Calculated properties

[Boltzmann equation in PET-MAD, on a structure that the potential relaxed and DFT didn't] Y4Ni3ZrO14 [R-3m], temperature: 300, grain: 50: relative weight of the Wigner coherence term in κ_lat at room temperature (BTE with an ML interatomic potential) = 15.54 %, MLIP-BTE ratio of four-phonon to total scattering for heat-conducting modes at room temperature = 9.5 %, phonon mean free path at 50% cumulative lattice thermal conductivity at room temperature (BTE, machine-learning potential) = 22.5 nm, κph(300 K) along a from Boltzmann transport with a machine-learned force field = 3.56 W/mK, lattice thermal conductivity along the b axis at room temperature from the Boltzmann transport equation with a machine-learning potential = 3.56 W/mK, MLIP-based BTE lattice thermal conductivity along c at room temperature = 3.89 W/mK
[Boltzmann equation in PET-MAD, on a structure that the potential relaxed and DFT didn't] CuGa2AsSe2 [I-4m2], temperature: 300: relative weight of the Wigner coherence term in κ_lat at room temperature (BTE with an ML interatomic potential) = 1.12 %, MLIP-BTE ratio of four-phonon to total scattering for heat-conducting modes at room temperature = 14.4 %, phonon mean free path at 50% cumulative lattice thermal conductivity at room temperature (BTE, machine-learning potential) = 120.6 nm, κph(300 K) along a from Boltzmann transport with a machine-learned force field = 9.58 W/mK, lattice thermal conductivity along the b axis at room temperature from the Boltzmann transport equation with a machine-learning potential = 9.58 W/mK, MLIP-based BTE lattice thermal conductivity along c at room temperature = 6.30 W/mK
[Boltzmann equation in PET-MAD, on a structure that the potential relaxed and DFT didn't] monoclinic lanthanum magnesium tin oxide (La2MgSnO6) [P2_1/c, #14], temperature: 300: relative weight of the Wigner coherence term in κ_lat at room temperature (BTE with an ML interatomic potential) = 9.80 %, MLIP-BTE ratio of four-phonon to total scattering for heat-conducting modes at room temperature = 2.7 %, phonon mean free path at 50% cumulative lattice thermal conductivity at room temperature (BTE, machine-learning potential) = 49.4 nm, κph(300 K) along a from Boltzmann transport with a machine-learned force field = 4.34 W/mK, lattice thermal conductivity along the b axis at room temperature from the Boltzmann transport equation with a machine-learning potential = 4.15 W/mK, MLIP-based BTE lattice thermal conductivity along c at room temperature = 3.95 W/mK
[Boltzmann equation in PET-MAD, on a structure that the potential relaxed and DFT didn't] rhombohedral BeSi2S [R3m, #160], temperature: 300, grain: 20: relative weight of the Wigner coherence term in κ_lat at room temperature (BTE with an ML interatomic potential) = 0.23 %, MLIP-BTE ratio of four-phonon to total scattering for heat-conducting modes at room temperature = 6.3 %, phonon mean free path at 50% cumulative lattice thermal conductivity at room temperature (BTE, machine-learning potential) = 76.3 nm, κph(300 K) along a from Boltzmann transport with a machine-learned force field = 37.53 W/mK, lattice thermal conductivity along the b axis at room temperature from the Boltzmann transport equation with a machine-learning potential = 37.53 W/mK, MLIP-based BTE lattice thermal conductivity along c at room temperature = 32.90 W/mK
[Boltzmann equation in PET-OMat, on a structure that the potential relaxed and DFT didn't] monoclinic cerium hafnium oxide (CeHf7O16) [P2, #3], temperature: 300: relative weight of the Wigner coherence term in κ_lat at room temperature (BTE with an ML interatomic potential) = 9.43 %, MLIP-BTE ratio of four-phonon to total scattering for heat-conducting modes at room temperature = 3.4 %, phonon mean free path at 50% cumulative lattice thermal conductivity at room temperature (BTE, machine-learning potential) = 33.9 nm, κph(300 K) along a from Boltzmann transport with a machine-learned force field = 6.44 W/mK, lattice thermal conductivity along the b axis at room temperature from the Boltzmann transport equation with a machine-learning potential = 4.59 W/mK, MLIP-based BTE lattice thermal conductivity along c at room temperature = 6.61 W/mK
[Boltzmann equation in PET-MAD, on a structure that the potential relaxed and DFT didn't] tetragonal silver zinc tin telluride (Ag2ZnSnTe4) [I-4, #82], temperature: 300: relative weight of the Wigner coherence term in κ_lat at room temperature (BTE with an ML interatomic potential) = 3.98 %, MLIP-BTE ratio of four-phonon to total scattering for heat-conducting modes at room temperature = 22.9 %, phonon mean free path at 50% cumulative lattice thermal conductivity at room temperature (BTE, machine-learning potential) = 93.4 nm, κph(300 K) along a from Boltzmann transport with a machine-learned force field = 1.97 W/mK, lattice thermal conductivity along the b axis at room temperature from the Boltzmann transport equation with a machine-learning potential = 1.97 W/mK, MLIP-based BTE lattice thermal conductivity along c at room temperature = 1.86 W/mK
[Boltzmann equation in PET-MAD, on a structure that the potential relaxed and DFT didn't] tetragonal magnesium germanium nitride (MgGeN2) [I-42d, #122], temperature: 300: relative weight of the Wigner coherence term in κ_lat at room temperature (BTE with an ML interatomic potential) = 0.60 %, MLIP-BTE ratio of four-phonon to total scattering for heat-conducting modes at room temperature = 1.7 %, phonon mean free path at 50% cumulative lattice thermal conductivity at room temperature (BTE, machine-learning potential) = 157.0 nm, κph(300 K) along a from Boltzmann transport with a machine-learned force field = 61.41 W/mK, lattice thermal conductivity along the b axis at room temperature from the Boltzmann transport equation with a machine-learning potential = 61.41 W/mK, MLIP-based BTE lattice thermal conductivity along c at room temperature = 64.19 W/mK
[Boltzmann equation in PET-MAD, on a structure that the potential relaxed and DFT didn't] LaLuO3 [R-3], temperature: 300: relative weight of the Wigner coherence term in κ_lat at room temperature (BTE with an ML interatomic potential) = 6.00 %, MLIP-BTE ratio of four-phonon to total scattering for heat-conducting modes at room temperature = 3.0 %, phonon mean free path at 50% cumulative lattice thermal conductivity at room temperature (BTE, machine-learning potential) = 55.9 nm, κph(300 K) along a from Boltzmann transport with a machine-learned force field = 6.41 W/mK, lattice thermal conductivity along the b axis at room temperature from the Boltzmann transport equation with a machine-learning potential = 6.41 W/mK, MLIP-based BTE lattice thermal conductivity along c at room temperature = 5.31 W/mK